DFT results

Within LDA, the (10-10) surface of PbSe (space group P63/mmc) (7.3 Å film) is found to have an electron affinity of 4.63 eV. When PbSe (Fm-3m) is measured, the electron affinity is 4.2 eV.
A (100) slab of In5Nb2 (about 10 Å thick, with Al for the outermost In) was studied in r²SCAN, where its work function Φ equals 4.08 eV.
Within GGA-PBEsol, trigonal VNb3N4 (space group P3m1) is found to have a DOS within ~0.2 eV of E_F of 0.392 states/eV per atom.
Within PET-OMat-S (machine-learned potential), a neutral vacancy on the S sublattice (V_S) in a sheet of ordered NiSe1.5S0.5 (36-atom cell, from the pure elements) is found to have a formation enthalpy of 0.69 eV.